Computed values

ferroelectric orthorhombic HfO₂, aluminum–silicon complex (Al_Hf–Si_Hf), lowest formation energy configuration for each q; DFT-HSE06 (remark: not checked against measurements); algebraically smallest eigenvalue of P_ij, the elastic dipole tensor, in the -1 charge state with E_F at the valence-band edge (positive if the crystal expands): -13.5 eV; intermediate principal double-force moment of the defect (elastic dipole, positive = expansive), charge -1, Fermi level at the top of the valence band: 5.0 eV; P_max(q = -1, E_F = E_VBM), largest eigenvalue of the elastic dipole tensor (positive = expansion): 13.9 eV
the reaction Pt(cyclo[C(CH2)CHCHCHCH])* → Pt* + cyclo[C(CH2)CHCHCHCH]* on Pt(111); harmonic transition-state theory on RPBE//rev-vdW-DF2; common logarithm of the rate constant of the back reaction in s⁻¹ per site, at 300 °C and unit coverages: 8.1
one adsorbed Re atom on an W(100) substrate; DFT-PBEsol (remark: the same calculation in r2SCAN+rVV10 missed its lab check on barriers); minimum activation energy for surface diffusion by hopping: 2.464 eV; E_a for hopping along the second-fastest diffusion direction: 2.608 eV; activation barrier for atomic exchange between the adatom and the surface layer: 1.835 eV
protonolysis reaction WO(NH₂)Cl₃(g) + NH₃(g) → WO(NH₂)₂Cl₂(g) + HCl(g); ωB97M-V on a saddle from the learned potential OrbMol-v2 (remark: not checked against measurements; DFT didn't confirm this saddle); saddle-point electronic energy on the singlet PES relative to the reactant asymptote: 10.4 kJ/mol
ordered Ga₀.₇₅Al₀.₂₅P (space group P-43m, no. 215), gallium-site molybdenum (Mo_Ga), alloy with an ordered atomic arrangement; r2SCAN with HSE06 band edges (remark: less sure for a partly filled d or f shell); (+/0) level relative to the valence band maximum: 1.09 eV; (+/0) level's depth below the conduction band minimum: 1.20 eV; (0/−) level relative to the valence band maximum: 1.69 eV; (0/−) level's depth below the conduction band minimum: 0.60 eV
α-Al₂O₃, germanium–silicon complex (Ge_Al–Si_Al), charge -1, spin 1/2, about C3 symmetry, nucleus: Si with 6 O at 1.77 to 1.87 Å, part of the defect, 3.29 Å from the atom with the most spin; DFT-HSE06 (remark: this charge is never the stable one); site spin magnetisation (Voronoi-cell integration): -0.001 electrons; spin-up minus spin-down p occupation in the atom's PAW sphere: -0.001 electrons
an intermediate of the gas-phase ligand exchange WCl6 + Al(N(CH3)2)3 → W(N(CH3)2)Cl5 + Al(N(CH3)2)2Cl, singlet, with both the old and the new bonds; PW6B95-D3(BJ)//ωB97X-D3(BJ) (remark: not checked against measurements; a run didn't converge); ΔH(298 K) relative to separated reactants: -55.8 kJ/mol
protonolysis reaction Si(CH₃)₄(g) + N₂H₄(g) → Si(CH₃)₃(NHNH₂)(g) + CH₄(g); transition-state theory with Eckart tunneling on ωB97M-V//ωB97X-D3(BJ) (remark: this method missed its lab check on rates); log10 rate constant (cm3 molecule-1 s-1, 100 °C, high-P limit): -43.0; log10 rate constant (cm3 molecule-1 s-1, 200 °C, high-P limit): -36.8; log10 rate constant (cm3 molecule-1 s-1, 300 °C, high-P limit): -32.7; log10 rate constant (cm3 molecule-1 s-1, 400 °C, high-P limit): -29.8